| formula | symmetry | case | theory | remark | result |
|---|---|---|---|---|---|
| LaPt₃Cu₂ | P6/mmm, no. 191 | - | HSE06 | - | density of states N(E) averaged over approximately EF ± 0.2 eV 0.342 states/eV per atom |
| SrCaCd2Sn2 | P3m1 | - | LDA | - | density of states N(E) averaged over approximately EF ± 0.2 eV 0.121 states/eV per atom |
| Mn₂OsSn | F-43m, no. 216 | - | TM | - | density of states N(E) averaged over approximately EF ± 0.2 eV 1.023 states/eV per atom; mean magnitude of the group velocity on the Fermi surface 2.068 10⁵ m/s; spin polarization around the Fermi energy -31.57 %; largest on-site spin moment 3.493 Bohr magnetons |
| WV2B6 | P6/mmm | - | LDA | - | density of states N(E) averaged over approximately EF ± 0.2 eV 0.446 states/eV per atom |
| MgAg2Cu | I4/mmm | -1.2% biaxial strain in the (110) plane | HSE06 | - | density of states N(E) averaged over approximately EF ± 0.2 eV 0.244 states/eV per atom; mean magnitude of the group velocity on the Fermi surface 14.79 10⁵ m/s; strain energy 2.178 meV atom⁻¹; average in-plane stress (σxx + σyy)/2 (tensile > 0) -1.750 GPa |
| Pt₂Zn₂Ga | P-3m1, no. 164 | - | PBEsol | - | density of states N(E) averaged over approximately EF ± 0.2 eV 0.413 states/eV per atom; polycrystalline shear modulus in the Voigt-Reuss-Hill approximation 37.51 GPa; Hill-averaged Young's modulus 104.0 GPa; single-crystal elastic constant C11 210.2 GPa; single-crystal elastic constant C12 125.2 GPa; single-crystal elastic constant C13 113.7 GPa |
| CoAl₇ | Fm-3m, no. 225 | in the unit cell of CoPd₇ | LDA (VWN) | - | density of states N(E) averaged over approximately EF ± 0.2 eV 0.509 states/eV per atom; largest on-site spin moment 0.000 Bohr magnetons |
| RuNi₂Cu | P-6m2, no. 187 | - | r²SCAN+rVV10 | - | density of states N(E) averaged over approximately EF ± 0.2 eV 0.961 states/eV per atom; mean magnitude of the group velocity on the Fermi surface 3.527 10⁵ m/s |
| Pt3SSe2Te3 | P3m1 | +3% uniaxial strain along [1-100] | r²SCAN+rVV10 | doubtful | density of states N(E) averaged over approximately EF ± 0.2 eV 0.300 states/eV per atom |
| Ir2ZnGa | P4/mmm | - | HSE06 | - | density of states N(E) averaged over approximately EF ± 0.2 eV 0.181 states/eV per atom; polycrystalline shear modulus in the Voigt-Reuss-Hill approximation 112.9 GPa; Hill-averaged Young's modulus 292.7 GPa; single-crystal elastic constant C11 378.3 GPa; single-crystal elastic constant C12 175.2 GPa; single-crystal elastic constant C13 171.4 GPa |
| V₂CO | R3m, no. 160 | - | LDA | - | density of states N(E) averaged over approximately EF ± 0.2 eV 0.718 states/eV per atom; mean magnitude of the group velocity on the Fermi surface 3.075 10⁵ m/s |
| Ni₃PdIn₄ | Im-3m, no. 229 | - | HSE12 | doubtful | density of states N(E) averaged over approximately EF ± 0.2 eV 0.310 states/eV per atom |
| Cu₅SbTe₂ | I4/mmm, no. 139 | - | SOGGA | - | density of states N(E) averaged over approximately EF ± 0.2 eV 0.402 states/eV per atom |
| TiWPtAl3 | Amm2 | - | OFR2 | - | density of states N(E) averaged over approximately EF ± 0.2 eV 0.356 states/eV per atom |
| MgVGe | P4/nmm, no. 129 | P = 2 GPa | vdW-DF3-opt1 | - | density of states N(E) averaged over approximately EF ± 0.2 eV 0.519 states/eV per atom |
| YScAu2Ge2 | P3m1 | - | BEEF-vdW | - | density of states N(E) averaged over approximately EF ± 0.2 eV 0.279 states/eV per atom |
| PtSeTe | C2/m, no. 12 | - | BEEF-vdW | - | density of states N(E) averaged over approximately EF ± 0.2 eV 0.341 states/eV per atom |
| HfPtNiZn | F-43m | - | WC | - | density of states N(E) averaged over approximately EF ± 0.2 eV 0.565 states/eV per atom; mean magnitude of the group velocity on the Fermi surface 5.171 10⁵ m/s |
| α-ZrSi | - | - | PBEsol+SOC | - | density of states N(E) averaged over approximately EF ± 0.2 eV 0.267 states/eV per atom |
| ordered ZnTe₀.₂₅Se₀.₇₅ | Pm-3m, no. 221 | - | rMGGAC | - | density of states N(E) averaged over approximately EF ± 0.2 eV 0.263 states/eV per atom |
| MnRuPtAl | F-43m, no. 216 | - | mBEEF | - | density of states N(E) averaged over approximately EF ± 0.2 eV 0.550 states/eV per atom; mean magnitude of the group velocity on the Fermi surface 3.168 10⁵ m/s; spin polarization around the Fermi energy 83.86 %; largest on-site spin moment 3.781 Bohr magnetons |
| La₂PtSe | R-3m, no. 166 | - | HISS | - | density of states N(E) averaged over approximately EF ± 0.2 eV 0.484 states/eV per atom; mean magnitude of the group velocity on the Fermi surface 2.830 10⁵ m/s |
| Ti2CrN | R-3m | - | HSE06 | - | density of states N(E) averaged over approximately EF ± 0.2 eV 0.413 states/eV per atom; spin polarization around the Fermi energy -6.04 %; largest on-site spin moment 4.173 Bohr magnetons |
| RhAl₃ | P6₃/mmc, no. 194 | - | WC | - | density of states N(E) averaged over approximately EF ± 0.2 eV 0.209 states/eV per atom |